formula	symmetry	system	theory	remark	result
α-cristobalite SiO$_{2}$(101) with a single-silanol density of 4.9 nm⁻²	-	band of the C-C stretch of CH3 bonded to C (mixed with the rock of CH3 bonded to C; the higher in wavenumber of 2 such; one mode per cell) at the reacting site before the step O-Hf(NEtMe)(OH)2* + H2O → O-Hf(OH)3* + HNEtMe (earlier: Hf(NEtMe)4 binds at O-H and loses NEtMe as HNEtMe, then H2O replaces the grafted group's NEtMe with OH, releasing HNEtMe (twice)), 1.6 nm² cell	r²SCAN+rVV10	such values missed their lab check in r2SCAN+rVV10	vibrational frequency in the harmonic approximation 1072 cm^-1
hydroxylated ($\bar{1}$11) surface of monoclinic HfO$_{2}$ with 2.3 terminal OH/nm² and 2.3 bridging OH/nm²	-	band of the antisymmetric deformation of CH3 bonded to S (2 modes per cell) at the reacting site after the step OH* + MeSO3H → O3SMe* + H2O, 1.3 nm² cell	r²SCAN+rVV10	such values missed their lab check in r2SCAN+rVV10; the product may have lower forms	lower end of the band's harmonic frequency range 1442 cm^-1; highest harmonic normal-mode frequency within the band 1448 cm^-1
antipolar o-Hf$_{0.5}$Zr$_{0.5}$O$_{2}$ (100) film (Pbca, freestanding, 6 cation layers thick)	-	indexed on a 10.0 × 5.2 × 5.1 Å cell, Hf and Zr in alternate planes, with 2 HCl taken up on each face per 27 Å² cell	r²SCAN+rVV10	not checked against measurements; sensitive to the arrangement of H; the k-mesh can miss a band edge	depth of the bulk conduction band minimum below the mean vacuum level of the two faces 4.38 eV
N$_{2}$H$_{4}$ adsorbate on Ir(111) precovered with ethylcyclopentadienyl at an areal density of 1.9 nm⁻²	-	1.61 nm² cell	r²SCAN+rVV10//rev-vdW-DF2	the same calculation in rev-vdW-DF2 missed its lab check on clean surfaces; the clean surface's cell may differ in width	adsorption energy relative to that on the clean surface (positive = destabilized) 0.50 eV
polar orthorhombic (Pca21) Hf0.5Zr0.5O2 with Ho on 12.5% of the cation sites and compensating vacancies on 3.12% of the O sites	-	stress-free, one quasi-random Hf14Zr14Ho4O62 cell, single domain, axis 1 the long one and 3 along the polarization as counted from fluorite	HSE06	not checked against measurements	31 component of the piezoelectric strain tensor d 1.3 pm/V; 32 component of the piezoelectric strain tensor d -2.9 pm/V; 15 component of the piezoelectric strain tensor d 3.1 pm/V; 24 component of the piezoelectric strain tensor d 8.7 pm/V
amorphous ternary oxide containing indium and gallium in a mole ratio of 1 to 2	-	Ga atom (bonded to 4 O; to 5 O without the defect; 2.33 Å from the defect) at an O vacancy holding one H (charge +1; as H on metal; the missing O was bonded to 1 In and 2 Ga; nearest metals Ga at 1.9 Å, In at 2.2 Å, Ga at 2.3 Å, Ga at 3.1 Å and Ga at 3.7 Å)	r2SCAN	such values missed their lab check; a learned potential made the glass	nuclear quadrupole coupling constant C_Q of ⁷¹Ga 29.0 MHz; η$_{Q}$ 0.08
amorphous In-Ga-Zn-O (In:Ga:Zn = 1:2:1)	-	O atom (bonded to 1 In, 1 Ga and 1 Zn; 3.40 Å from the defect) at interstitial H (charge +1; as a hydroxyl; nearest metals Zn at 2.4 Å, Ga at 2.4 Å, In at 2.6 Å, In at 2.6 Å and In at 2.7 Å)	r2SCAN	not checked against measurements; a learned potential made the glass; without the cell's charged background, about 0.2 eV higher per unit of positive charge; with the core hole its sign may differ	initial-state O 1s core-level binding energy shift relative to the O average in the defect-free film -0.29 eV; initial-state O 1s core-level binding energy shift relative to the same atom in the defect-free structure -0.02 eV
N-doped 2H-MoTe$_{2}$ (P63/mmc, 6.25% of Te sites substituted, 1.6×10²¹ cm⁻³)	-	bulk layered crystal, periodic array of neutral dopants, at the undoped r2SCAN+rVV10 lattice	r²SCAN+rVV10	not checked against measurements	mean normal strain (ε$_{xx}$ + ε$_{yy}$ + ε$_{zz}$)/3 on freeing the cell -0.651 %; lattice strain parallel to c on releasing the cell constraint 0.227 %; relative change in lattice parameter perpendicular to c at zero stress -1.089 %; linear lattice dilation per unit dopant density -4.01 Å^3; calculated bandgap shift caused solely by the dopants' lattice strain 0.040 eV
the reaction PF* → F* + P* on Al/Ru-terminated RuAl(110)	-	-	harmonic transition-state theory on optB88-vdW//rev-vdW-DF2	the same calculation in rev-vdW-DF2 missed its lab check on barriers	log10 of the forward rate coefficient in s⁻¹ at 200 °C 11.9; log10 of the forward rate coefficient in s⁻¹ at 300 °C 12.0; log10 of the forward rate coefficient in s⁻¹ at 400 °C 12.0; log10(k$_{rev}$/s⁻¹) at 300 °C, per site at unit coverages 6.5
tetragonal IrO$_{2}$	No. 136	vacancy-mediated platinum diffusion, on Ir's site, paired with a vacancy of Ir	RPBE on r²SCAN geometries	not checked against measurements; a structure wasn't relaxed in its final electronic state; activation energies built on it missed their lab check	migration barrier in all three dimensions 4.05 eV; peak energy of the highest impurity–vacancy exchange step, measured from the most strongly bound impurity–vacancy pair 3.24 eV
reaction Mo(HN(CH3)2)(N(CH3)2)2(NH2)* → Mo(N(CH3)2)2(NH2)* + HN(CH3)2* on Mo/N-terminated β-Mo2N(001)	-	-	RPBE//rev-vdW-DF2	this method puts whole depositions too far uphill	reaction energy E$_{rxn}$, non-interacting separate adsorbates -0.88 eV
cubic NbC	No. 225	vacancy-mediated scandium diffusion, on Nb's site, paired with a vacancy of Nb	PBEsol on r²SCAN geometries	not checked against measurements; the ideal crystal is unstable in this method	E$_{b}$(solute–vacancy), with E$_{b}$ > 0 for attraction -0.07 eV
ZnO	-	chromium incorporated on the zinc sublattice, in its lowest form at each charge	r2SCAN	not checked against measurements	relaxation volume of the defect with charge +1, electron chemical potential at the VBM 2.3 Å^3; trace of the relaxation volume tensor for q = +1, E$_{F}$ at the CBM 4.0 Å^3; rate of change of the formation energy with equibiaxial tensile strain in (001), charge +1, Fermi level at the top of the valence band -74 meV/%; strain derivative of the defect formation energy for uniaxial stress along [100] (tensile strain positive), charge state +1, E$_{F}$ at the VBM, minimum over defect orientations -47 meV/%; upper limit over orientations of the formation energy vs. tensile strain slope, uniaxial stress along [100], charge +1, Fermi energy at the valence band edge -6 meV/%
amorphous ternary oxide containing indium and zinc in a mole ratio of 5 to 1	-	In atom (bonded to 5 O at 2.10 to 2.15 Å), defect-free, quenched sample 6	r²SCAN with semicore states	such values missed their lab check, which had only other elements; a learned potential made the glass	indium-115 quadrupolar coupling C_Q 245 MHz
GaN	-	interstitial silver atom, charge +2, spin 1/2, about Cs symmetry, nucleus: Ag with 5 N at 2.07 to 2.45 Å and 5 Ga at 2.35 to 2.57 Å, part of the defect, 2.07 Å from the atom with the most spin	HSE06	-	Voronoi spin population of the atom 0.113 electrons; N$_{s}$↑ − N$_{s}$↓ in the atom's PAW sphere 0.003 electrons; p-orbital spin population in the atom's PAW sphere 0.012 electrons; atomic d spin population ρ$_{d}$ (PAW sphere) 0.079 electrons; f-orbital spin population in the atom's PAW sphere 0.001 electrons
amorphous ZrO2 between TiN(001) electrodes with 5.2 more O per nm²	-	Ti atom (bonded to 5 N at 2.06 to 2.15 Å and 1 O at 2.15 Å; bonded to the added O; 2.2 Å into the electrode from the electrode's outer plane) at interstitial O (2.3 Å into the electrode from the electrode's outer plane) in a stack	PBEsol ΔSCF on r²SCAN geometries	atoms' shifts narrowly missed their lab check; one small model of the interface; includes a wider rearrangement of the stack; atoms move off their sites	change in the same atom's Ti 2p binding energy on introducing the defect 0.07 eV; initial-state contribution to the Ti 2p core-level shift relative to the same atom without the defect 0.16 eV; final-state contribution to the Ti 2p core-level shift relative to the same atom without the defect -0.09 eV